First-principles data

Compound, Symmetry, Theory, Calculated least direct gap [eV]
berdesinskiite (TiV2O5), -, r²SCAN+U, 0.67
ZnGa2SiO6, Aem2, r²SCAN, 3.74